{"formula": "Hg₂ZnSTe₂(100) surface", "sg": "I4̄m2, #119", "case": "thickness t = 4.3 Å", "xc": "HSEsol", "computed band gap [eV]": 1.70}
{"formula": "BiSeI", "sg": "P21/m", "case": "sheet, 3 layers", "xc": "LDA", "computed band gap [eV]": 1.23, "observed": "bulk BiSeI (Pnma): optical gap = 1.3 eV (light polarised E parallel to c)"}
{"formula": "copper molybdate-III(010) surface", "case": "thickness t = 4.8 Å", "xc": "optB88-vdW", "remark": "not the ground state", "computed band gap [eV]": 0.00}
{"formula": "CsKNa₂Te₂", "sg": "P3̄m1, #164", "xc": "HSE06", "computed band gap [eV]": 2.73}
{"formula": "Ni₂AuSn₂(112̄0) surface", "sg": "P3m1, #156", "case": "thickness t = 6.4 Å", "xc": "HSE12+SOC", "computed band gap [eV]": 0.00}
{"formula": "Ni₂CuAl(100) surface", "sg": "I4/mmm, #139", "case": "thickness t = 3.7 Å", "xc": "r²SCAN+rVV10", "computed band gap [eV]": 0.00}
{"formula": "CsRbS₂", "sg": "Imm2, #44", "xc": "HSE06", "computed band gap [eV]": 2.78}
{"formula": "Ga₂AlAs₃", "sg": "P31m, #157", "xc": "HSE06", "computed band gap [eV]": 1.47}
{"formula": "LaRh₂SbAs(100) surface", "sg": "P4/nmm, #129", "case": "thickness t = 8.8 Å", "xc": "HSE06", "computed band gap [eV]": 0.00}
{"formula": "KCl₂(010) surface", "sg": "C2/m, #12", "case": "thickness t = 10.8 Å", "xc": "HSE06", "computed band gap [eV]": 3.44}
{"formula": "Cs₂NpBr₆(111) surface", "sg": "Fm3̄m, #225", "case": "thickness t = 6.3 Å", "xc": "r2SCAN", "remark": "doubtful", "computed band gap [eV]": 0.00}
{"formula": "Sr3LiAu2Sn3", "sg": "R32", "xc": "HSE06", "computed band gap [eV]": 0.00}